Crystal, Symmetry, Case, Method, Remark, Result
Sn2TeS2, C2/m, -, rVV10, -, ρ 5.231 g/cm³; mean distance to the closest neighbouring atom 2.762 Å; lattice constant a 19.96 Å; b 4.096 Å; cell length c 6.993 Å; angle β between the conventional lattice vectors a and c 107.6 °
carbon monoxide (CO), Pnma, -, r2SCAN+rVV10, -, volume per atom 19.1 Å³ per atom
MgCu2In intermetallic, P4/mmm, -, vdW-DF-cx, -, volume per atom 16.0 Å³ per atom
ZrPdAg intermetallic, I4mm, -, DFT (PBEsol), without LO-TO splitting, highest-frequency Γ mode without LO–TO splitting 201 1/cm
barium phosphide (BaP2), I4_1/amd, -, PET-OMat-S (machine-learned potential), doubtful: it relaxed to a cell whose proportions differ from the given one's by over 8%, lowest zone-centre optic mode frequency (negative when imaginary) 62.67 1/cm
PtRhCuAl3 intermetallic, I4/mmm, -, PBEsol+DMFT, -, theoretical band gap 0.00 eV
rhombohedral Ba2BiTaO6, -, -1% biaxial strain in the (10-10) plane, DFT (PBEsol), without LO-TO splitting, highest-frequency Γ mode without LO–TO splitting 765 1/cm
Mg5HgO6, P2/m, -, DFT (PBEsol), without LO-TO splitting, highest-frequency Γ mode without LO–TO splitting 610 1/cm
lanthanum aluminum fluoride (LaAlF6), Fm-3m, -, TM, -, E_form -3.86 eV per atom
magnesium zinc iodide (MgZnI2), P6_3/mmc, -, PET-OMAD-S (machine-learned potential), -, E_form -0.58 eV per atom
potassium aluminum sulfide (KAlS3), Cmc2_1, -, DFT (PBEsol), without LO-TO splitting, highest-frequency Γ mode without LO–TO splitting 440 1/cm
barium strontium copper oxide (BaSrCu3O5), Amm2, "-3% biaxial strain in the (001) plane, other dimensions held", DFT (PBEsol), -, average DOS within approximately ±0.2 eV of the Fermi level 0.313 states/eV per atom; mean biaxial stress (tension positive) -8.142 GPa
TiSi2C3, P3m1, +1% biaxial strain in the (10-10) plane, RS-DDH, -, theoretical smallest direct gap 1.779 eV
cadmium oxide (CdO), Fm-3m, -1.6% uniaxial strain along [001], r2SCAN-L, -, average DOS within approximately ±0.2 eV of the Fermi level 0.155 states/eV per atom; mean carrier speed at the Fermi energy 1.991 10⁵ m/s; E_strain 1.610 meV atom⁻¹; applied uniaxial stress (σ > 0 for tension) -2.417 GPa
KTlInTaSe4, I222, -, r2SCAN+D3(BJ)-ATM, -, theoretical smallest direct gap 2.055 eV
marcasite-type iridium pernitride, -, -, optB88-vdW, -, volume per atom 9.3 Å³ per atom